First-principles data

According to PBE0-D3(BJ), gaseous ZrCl3(NMe2) has a molecular dipole of 3.64 D, a HOMO level of -7.44 eV, a computed HOMO–LUMO gap of 5.45 eV, a zero-point vibrational energy of 223.8 kJ mol⁻¹, a standard entropy S° at 298 K of 445 J/(mol K) and a harmonic wavenumber of the most intense infrared absorption of 409 cm^-1.
According to ωB97M-V//PBE0-D3(BJ), the gas-phase reaction SiH2(NEt2)2 → SiH2(NHEt)(NEt2) + C2H4 (remark: not checked against measurements) has a 298 K reaction enthalpy of 74.3 kJ mol⁻¹, a ΔG (298 K, 1 bar) of 25 kJ mol⁻¹, a ΔG (500 K, 1 bar) of -11 kJ mol⁻¹ and a ΔG (700 K, 1 bar) of -46 kJ mol⁻¹.
At the rev-vdW-DF2//r2SCAN+rVV10 level, the reaction O-AlMe2* + N2O → O-AlMe(OMe)* + N2 (oxidant's insertion; following O-H* + AlMe3 → O-AlMe2* + CH4; the grafted Al is bonded to one O and one OH of the surface) on low-cristobalite SiO₂(101) with 4.9 single silanol groups per square nanometre (1.63 nm² cell) (remark: not checked against measurements) shows a binding energy before reaction (negative if bound) of -0.25 eV, an E_rxn (separated products vs. separated reactants) of -3.42 eV, a reaction energy from separated reactants to adsorbed products, before desorption of -3.53 eV and an energy needed to release the adsorbed product into the gas phase of 0.11 eV.
According to transition-state theory on rev-vdW-DF2, an adsorbed Cl monomer on clean W₂N(001) in the tetragonal β-Mo₂N-type phase (remark: the same calculation in r2SCAN+rVV10 missed its lab check on barriers; the surface is metastable, as it has a lower form) has a single-path hopping rate in the most favourable direction at 25 °C of 1.7e+10 s⁻¹, a single-path hopping rate in the most favourable direction at 100 °C of 5.1e+10 s⁻¹ and a single-path hopping rate in the most favourable direction at 250 °C of 1.8e+11 s⁻¹.
At the a collision-limit estimate on ωB97M(2)//PBE0-D3(BJ) level, the gas-phase reaction [ZnMeCl]2 → 2 ZnMeCl (remark: not checked against measurements) shows a common logarithm of an upper bound on the high-pressure-limit rate constant in s⁻¹ at 200 °C of 8.9, a common logarithm of an upper bound on the high-pressure-limit rate constant in s⁻¹ at 300 °C of 10.2 and a common logarithm of an upper bound on the high-pressure-limit rate constant in s⁻¹ at 400 °C of 11.0.
At the rev-vdW-DF2 level, the surface reaction CH₂CHCHC* + O* ⟶ CHCHCHC* + OH* on the Ru(101̄1) slab (remark: not checked against measurements) shows a reaction energy with each species adsorbed separately of 0.15 eV.
At the r2SCAN on r2SCAN+rVV10 geometries level, Sc in place of Hf at the 180° domain wall on (100) in polar orthorhombic (Pca21) Hf0.5Zr0.5O2 (with the tetragonal pattern reversed and the polar layers in register, cations ordered in planes that alternate along c, charge -1, defect at (0, 0, 0) of the non-polar parent's cell, one defect per 51 Å² of wall, wall moving with oxygen crossing the cation plane) (remark: not checked against measurements) shows a domain-wall motion barrier without the defect, for the same wall area of 0.105 eV.
At the rev-vdW-DF2 level, an ordered monolayer of the phosphonic acid C12H27O3P (R-PO(OH)2 → RPO3H* + ½ H2, R = dodecyl) on bare Ir(111) (5.24 molecules per nm², 1 per cell) (remark: this kind of calculation missed its lab check; such tilts were far too large) shows a chain tilt θt away from the perpendicular to the surface of 7 deg.
At the rev-vdW-DF2 level, NiF3 (R-3) (remark: not checked against measurements; open d shells are described poorly without a U) shows a heat of formation at 298 K from solid nickel and F₂ gas at 1 bar, with harmonic phonons of -1.653 eV/atom.
According to PBE0-D3(BJ)//ωB97X-D3(BJ), electron-impact dissociative attachment of SiClBrI gas forming SiBrI and Cl⁻ (remark: not checked against measurements) has a minimum energy thermochemically required for the reaction at 0 K of -0.47 eV.
According to r2SCAN+rVV10, a free-standing (101) film of 6 cation layers cut from anatase (I41/amd) TiO2 (bare) (remark: not checked against measurements) has an average cation Bader charge in cation layer 1 from the surface (averaged over both surfaces) of 2.30 e, an average cation Bader charge in cation layer 2 from the surface (averaged over both surfaces) of 2.35 e and an average cation Bader charge in cation layer 3 from the surface (averaged over both surfaces) of 2.36 e.
According to B3LYP-D4/C-PCM with no outer waters, [CuI(H₂O)₃]⁰(aq) (distorted tetrahedral, singlet) has a r(Cu–I) of 2.528 Å, a r_min(Cu–O_water) of 2.218 Å and a maximum Cu–O(water) bond length of 2.229 Å.
According to PBEsol on HSE06 geometries, the complex formed by an O-site vacancy and an O-site vacancy (VO–VO) in monoclinic HfO₂ (charge -1, spin 1/2, on the O site with 4 Hf at a mean 2.20 Å and the O site with 4 Hf at a mean 2.20 Å, about Ci symmetry, nucleus: Hf with 5 O at 2.05 to 2.25 Å, with the most spin, mean of 2 alike) (remark: hardly checked against measurements for such a metal; the orbital term is left out, and may be large; the isotropic part lacks core polarization) has a ¹⁷⁷Hf isotropic hyperfine parameter a_iso of 12.6 MHz and an axial part (A∥ − A_iso)/2 of the ¹⁷⁷Hf hyperfine tensor of -6.17 MHz.
At the r2SCAN level, an O atom (bonded to 1 In, 1 Ga and 1 Zn; 3.21 Å from the defect) at interstitial H (charge -1; as a hydroxyl; nearest metals Zn at 2.6 Å, In at 2.7 Å, Ga at 2.7 Å, Zn at 2.8 Å and Ga at 2.9 Å) in amorphous InGaZnO4 of low density (4.75 g/cm³) (remark: not checked against measurements; a learned potential made the glass; metals trap two of the electrons, and in HSE06 such forms are almost never as stable as charge +1; includes a lasting rearrangement of the glass; without the cell's charged background, about 0.2 eV higher per unit of positive charge; with the core hole its sign may differ) shows an initial-state O 1s core-level binding energy shift relative to the O average in the defect-free film of -0.62 eV and an initial-state O 1s core-level shift (CLS) from the same atom's binding energy in the pristine structure of -0.77 eV.
At the r2SCAN+rVV10 level, the band of the rock of SiH3 bonded to Ge (2 modes per cell) at the reacting site after the step Si2H6(g) → SiH3* + SiH3* (at neighbouring atoms of two dimers in one row (bare Si and bare Ge)) on Si(001)-(2×1):H surface (termination intact outside the sites involved) (2.4 nm² cell) (remark: not checked against measurements; this method's intensities are noisy on Si and Ge, and weak ones by twofold or more; the product may have lower forms) shows a surface-normal component of the infrared intensity per cell of 0.2 km/mol.
At the r2SCAN+rVV10 level, an inhibitor layer of bis(dimethylamino)dimethylsilane (bound by SiMe2(NMe2)2 + H* → SiC4H12N* + C2H7N) on TiN(111) ending in a complete oxygen layer at the would-be nitrogen sites, with every third O atom bonded to H (1.62 nm² cell) (remark: this method missed its lab check on layers' densities and losses; sensitive to the site; some protons have moved; this layer may not form) shows a stepwise reaction energy per added molecule for a coverage increase from 0 to 0.6 molecules/nm² of -1.94 eV, a stepwise reaction energy per added molecule for a coverage increase from 0.6 to 1.2 molecules/nm² of -1.12 eV, a stepwise reaction energy per added molecule for a coverage increase from 1.2 to 1.8 molecules/nm² of -0.67 eV and a stepwise reaction energy per added molecule for a coverage increase from 1.8 to 2.5 molecules/nm² of -0.57 eV.
At the r2SCAN+rVV10 level, bis(ethylcyclopentadienyl)ruthenium adsorbed on a full inhibitor layer of butanethiol (bound by BuSH + OH* → C4H9S* + H2O; 3.0 per nm²) on hydroxylated monoclinic ZrO2(-111), with 4.5 bridging OH per nm² (1.33 nm² cell) shows a closest approach of the molecule's Ru to any inhibitor H atom of 3.02 Å, a height of the precursor Ru atom above the topmost heavy atom of the undisturbed layer of 0.2 Å and a net Bader charge of the adsorbed molecule of 0.02 e.
According to r2SCAN+rVV10, initially bare wurtzite ZnO(10-10), after adsorbing 3.0 HF per nm² (1.34 nm² cell) has an avg. Bader partial charge prior to modification, surface Zn binding 1 added F of 1.24 e, a q_Zn from Bader analysis, averaged over surface Zn with 1 bonded added F, after modification of 1.36 e, an initial mean bond distance to back-bonded O neighbours, intact bonds, for surface Zn that takes up 1 added F of 1.888 Å and an average backbond length to O after the modification for surface Zn bound to 1 of the added F (intact backbonds only) of 1.982 Å.
At the ωB97M-V//PBE0-D3(BJ) level, the gas-phase reaction TiHF3 → TiF2 + HF (remark: not checked against measurements) shows a 298 K reaction enthalpy of 277.5 kJ mol⁻¹, a ΔG (298 K, 1 bar) of 232 kJ mol⁻¹, a ΔG (500 K, 1 bar) of 201 kJ mol⁻¹ and a ΔG (700 K, 1 bar) of 171 kJ mol⁻¹.
At the r2SCAN with semicore states level, a Zn atom (bonded to 4 O at 1.93 to 2.10 Å) in amorphous indium zinc oxide with an atomic In:Zn ratio of 1:1 (defect-free, quenched sample 1) (remark: such values missed their lab check; a learned potential made the glass) shows a ⁶⁷Zn quadrupole coupling C_Q (eQV_zz/h) of 25.8 MHz.
At the r2SCAN+rVV10 level, the removal of one surface atom as Cu(g) on initially bare Cu(110), after adsorbing 5.6 Br per nm² (0.72 nm² cell) (remark: not checked against measurements; an upper bound) shows a removal energy at the easiest site found, with any ligands taken from the surface of 4.59 eV.
According to HSE06 on r2SCAN geometries, an O atom (bonded to 4 Ga; 2.42 Å from the defect) at interstitial H (charge -1; as H on metal; nearest metals Ga at 1.5 Å, Ga at 2.1 Å, In at 2.8 Å, Ga at 2.8 Å and In at 2.9 Å) in amorphous indium gallium oxide with an atomic In:Ga ratio of 1:2 (remark: such values missed their lab check; a learned potential made the glass; usually not the lowest form at this charge) has an oxygen-17 quadrupolar coupling C_Q of 2.06 MHz.
At the RPBE level, substitutional Ir on the Si sublattice paired with a single Si vacancy in orthorhombic IrSi (Pnma) (remark: the same calculation in r2SCAN missed its lab check on diffusion in compounds; the perfect crystal would probably distort at 0 K; the crystal distorts easily, so it may depend on the cell) shows a migration barrier along b of 0.73 eV.
At the PBE0-D3(BJ)/SMD//B3LYP-D4 level, HF attack on Si(OH)₃-H with Si–H cleavage in water (3 further explicit waters, etchant at 1 mol/L, an alternative to the lowest path found, associative path) (remark: this method missed its lab check) shows a Gibbs free energy of activation ΔG‡ at 25 °C for the greatest climb from the reactants or any previously reached minimum of 71.3 kJ mol⁻¹.
At the DD-RSH-CAM level, interstitial Mo in zinc-blende InP (F-43m) (remark: a lower state may be missing; this method missed its lab check on levels) shows a full width at half maximum of the emission band at 300 K for electron capture at charge +2 of 0.27 eV.
At the HSE06 on r2SCAN geometries level, an In atom (with a share of the trapped electrons; neighbours O at 2.19, 2.24, 2.25 and 2.55 Å; nearest metal Ga at 2.64 Å; 3.01 Å from the defect) at interstitial H (charge -1; as a hydroxyl; nearest metals Ga at 2.5 Å, In at 2.5 Å, Ga at 2.5 Å, Ga at 2.8 Å and In at 2.9 Å) in amorphous indium gallium oxide with an atomic In:Ga ratio of 1:5 (remark: such values missed their lab check, which had only other elements; a learned potential made the glass; metals trap two of the electrons, and in HSE06 such forms are almost never as stable as charge +1; the sign means little, as η is near 1) shows a ¹¹⁵In nuclear quadrupole coupling constant (C_Q) of 383 MHz and a quadrupolar asymmetry of 0.97.
According to r2SCAN+rVV10, the reaction C4H10O3P* → C4H10O2P* + O* at a full inhibitor layer of butylphosphonic acid (bound by BuPO3H2 → PC4H10O3* + ½ H2; 5.9 per nm²) on pristine Mo(110) (1.54 nm² cell) (remark: a structure isn't fully relaxed; other bonds change too) has a qB(reacting Mo, TS) from Bader charge analysis of 0.41 e, a qB(reacting P, TS) from Bader charge analysis of 2.52 e and a qB(reacting O, TS) from Bader charge analysis of -1.13 e.
According to B2GP-PLYP-D3(BJ)//ωB97X-D3(BJ), the gas-phase dissociative ionization e⁻ + HfEtCl3 → HfEtCl2 + Cl⁺ + 2 e⁻ (remark: not checked against measurements) has a minimum energy thermochemically required for the reaction at 0 K of 18.38 eV.
According to RPBE//rev-vdW-DF2, the reaction H2* → 2 H* on Al/Sc-terminated Al3Sc(111) precovered with 13.8 N per nm² (1.16 nm² cell) (remark: the surface itself rearranges; counts from the reactant's rearranged layer; the layer is metastable; it binds differently on the clean surface) has an ETS(covered) − ETS(clean), both relative to the gas phase of 0.56 eV.
At the HSE06 on r2SCAN geometries level, an O atom (bonded to 2 Ga and 1 Zn; 3.73 Å from the defect) at an O vacancy (charge +2; the missing O was bonded to 2 Ga and 1 Zn; nearest metals Zn at 2.2 Å, Ga at 2.3 Å, Ga at 2.6 Å, Zn at 3.3 Å and Zn at 3.5 Å) in In-Ga-Zn oxide (amorphous, 1:2:1 metal atomic ratio) (remark: such values missed their lab check; a learned potential made the glass) shows an oxygen-17 quadrupolar coupling C_Q of 6.17 MHz.
At the PBE0-D3(BJ)//ωB97X-D3(BJ) level, the gas-phase dissociative ionization e⁻ + Sr(C5Me5) → Sr⁺ + C5Me5 + 2 e⁻ (remark: not checked against measurements) shows a minimum energy thermochemically required for the reaction at 0 K of 8.26 eV.
According to RPBE//rev-vdW-DF2, the SiCH₃ adsorbate on the Si termination of TiSi(210) (axis convention b < c < a) (remark: the same calculation in rev-vdW-DF2 missed its lab check) has a formation energy relative to CH₄(g), SiH₄(g) and H₂(g) of 0.84 eV.